First-principles data

MgScCu₃Ag (R3m) by HSE06 → theoretical energy band gap 0.00 eV
CsZnInCl₆ (P312) by PBEsol → theoretical energy band gap 3.70 eV
Na₂PbGeTe₂Se₂ (Fmm2) by B1WC → theoretical energy band gap 1.69 eV
CsAg₂RhF₆ (R3̄), under uniaxial strain of +1.6% in the [112̄0] direction, other dimensions fixed by HSE12s+SOC → theoretical energy band gap 4.46 eV
ZnLaNi₂As₂ (P3̄m1), at the lattice parameters of MgLaNi₂As₂ by HSE06 → theoretical energy band gap 0.00 eV
ScZr₂Zn₆ (P6/mmm) by HSE06 → theoretical energy band gap 0.00 eV
ordered Si₀.₁₂₅Ge₀.₈₇₅ (P4̄m2) by LDA → theoretical energy band gap 0.16 eV
AlB₄P₅ (R3m) by GFN1-xTB (tight binding) → theoretical energy band gap 0.64 eV